Simulation summary

substitutional Ge at the Ni site 4.2 Å below the Al/Ni-terminated NiAl(110) surface / r²SCAN+rVV10 on rescaled rev-vdW-DF2 geometries (remark: the same calculation in rev-vdW-DF2 missed its lab check on pure metals) / E_sub (Ge from Ge(s), Ni to FM Ni(s)) 2.57 eV
one fluorine atom replacing a host atom in the outermost atomic plane of the stepped (211) face of rhodium, F displaced from the lattice site after relaxation / BEEF-vdW on rescaled rev-vdW-DF2 geometries (remark: the same calculation in rev-vdW-DF2 missed its lab check on pure metals) / incorporation energy of F in place of Rh (F supplied by gaseous HF minus ½ H2, displaced atom going to crystalline Rh) -0.02 eV / segregation energy ΔE_seg referenced to a like site 4.5 Å beneath the surface (negative values favour this site) -3.52 eV
Rh in place of one Ir atom 2.2 Å below the Ir(111) surface / r²SCAN+rVV10 on rescaled rev-vdW-DF2 geometries (remark: the same calculation in rev-vdW-DF2 missed its lab check on pure metals) / energy to replace one iridium atom with rhodium using the elemental solids as reservoirs -0.14 eV / segregation energy ΔE_seg referenced to a like site 4.4 Å beneath the surface (negative values favour this site) -0.04 eV
Si-terminated (112) slab of tetragonal MoSi2 with Ti substituted at one Si site 4.4 Å below the surface / RPBE on rescaled rev-vdW-DF2 geometries (remark: the same calculation in rev-vdW-DF2 missed its lab check on pure metals) / energy to replace one silicon atom with titanium using the elemental solids as reservoirs 0.62 eV
C_W defect 3.1 Å below the W(100) surface, C displaced from the lattice site after relaxation / r²SCAN+rVV10 on rescaled rev-vdW-DF2 geometries (remark: the same calculation in rev-vdW-DF2 missed its lab check on pure metals) / formation energy of substitutional C at the W site with respect to CH4(g) − 2 H2(g) and W(s) 4.62 eV / segregation energy ΔE_seg referenced to a like site 4.6 Å beneath the surface (negative values favour this site) 0.00 eV
yttrium in place of an titanium atom in amorphous TiN, averaged over the different sites / RPBE on r²SCAN geometries (remark: not checked against measurements; a learned potential made the glass) / substitution energy with bulk Y and bulk Ti as reference states 0.42 eV
Zn_Si in the surface plane of C54-TiSi2(111) (Si termination), c > b > a cell setting / r²SCAN+rVV10 on rescaled rev-vdW-DF2 geometries (remark: the same calculation in rev-vdW-DF2 missed its lab check on pure metals; the clean surface is partly reconstructed) / energy to replace one silicon atom with zinc using the elemental solids as reservoirs 0.59 eV / segregation energy ΔE_seg referenced to a like site 4.4 Å beneath the surface (negative values favour this site) -0.26 eV
Cl in place of one Si atom 0.5 Å below the Si-terminated tetragonal WSi2(112) surface, Cl relaxes off the site / rev-vdW-DF2 (remark: this method missed its lab check on pure metals; a whole plane shifted sideways, so it may depend on the slab's size; metastable, as the impurity lies lower away from the site) / incorporation energy of Cl in place of Si (Cl supplied by gaseous HCl minus ½ H2, displaced atom going to crystalline Si) -0.38 eV / segregation energy ΔE_seg referenced to a like site 4.4 Å beneath the surface (negative values favour this site) -4.13 eV